Simulation summary

When the gas-phase dissociative ionization e⁻ + SeO(OH) → SeO + OH⁺ + 2 e⁻ is calculated with PBE0-D3(BJ)//ωB97X-D3(BJ) (remark: not checked against measurements), the thermochemical threshold at 0 K is 15.50 eV. When dissociative ionization of gas-phase TaI5 by electron impact to give TaI4⁺ + I + 2e⁻ is calculated with PBE0-D3(BJ)//ωB97X-D3(BJ) (remark: not checked against measurements), the thermochemical threshold at 0 K is 8.66 eV.